Simulation summary

A (110) slab of Ni2Si (space group Pnma, no. 62) (outer planes as cut: Ni/Si/Si/Ni at depths of 0.0/0.1/0.4/0.5 Å, axes: 5.0 × 3.7 × 7.0 Å) was studied in RPBE//rev-vdW-DF2 (remark: not checked against measurements), where its work function φ equals 4.64 eV. In experiments on Ni2Si (Pnma), the work function is 4.94 eV. A (021) slab of ZrSi2 (space group Cmcm, no. 63) (outer planes as cut: Zr/Si/Si/Si at depths of 0.0/0.7/1.0/2.0 Å, axes: 3.7 × 14.8 × 3.7 Å) was studied in rev-vdW-DF2 (remark: not checked against measurements), where its work function φ equals 3.64 eV. As measured, ZrSi2 (Cmcm) has a work function of 3.95 eV. A (100) slab of NiSi (space group Pnma, no. 62) (outer planes as cut: Si/Si/Ni/Ni at depths of 0.0/0.7/1.6/1.7 Å, axes: 5.2 × 3.4 × 5.6 Å) was studied in rev-vdW-DF2 (remark: not checked against measurements), where its work function φ equals 5.15 eV. Experiment gives NiSi (Pnma) a work function of 4.84 eV (approximate value). A (210) slab of Mo (space group Im-3m, no. 229) (non-reconstructed, misoriented from the (110) plane) was studied in r2SCAN+rVV10 on rescaled PBEsol geometries (remark: not checked against measurements), where its work function φ equals 4.19 eV. Measurements on Mo (Im-3m) find a work function of 4.36 eV. Within RPBE//rev-vdW-DF2, a (102) slab of Rh2Si (space group Pnma, no. 62) (outer planes as cut: Si/Si/Si/Rh at depths of 0.0/0.1/0.2/0.4 Å, axes: 5.5 × 3.9 × 7.4 Å) (remark: not checked against measurements) is found to have a work function φ of 4.58 eV. Within RPBE on rescaled PBEsol geometries, a (223) slab of Al (space group Fm-3m, no. 225) (non-reconstructed, misoriented from the (111) plane) (remark: not checked against measurements) is found to have a work function φ of 4.06 eV. Experimentally, Al (Fm-3m) has a work function of 4.1 eV (metal in Al-SiO2-Si contact). The (100) surface of Al3Sc (space group Pm-3m) (L12 structure, 16.3 Å slab, relaxed in the 1×1 cell, cut between atomic planes 2.04 Å apart, with Al and Sc outermost on one side and Al on the other) was studied in DFT (r2SCAN), where its work function φ (on the side cut with Al and Sc outermost) equals 3.69 eV and its work function φ (on the side cut with Al outermost) equals 4.42 eV. Cleavage through a sheet of Ta on Cu sites in the (111) plane of Cu (space group Fm-3m, no. 225) (4.52 Ta atoms/nm² (1 per 4 primitive surface cells), charge-neutral supercell, cleaved between atomic layers 2.06 Å apart, Ta on the relaxed cleavage surface) was studied in DFT (r2SCAN), where its work function φ (of the face with Ta) equals 4.37 eV.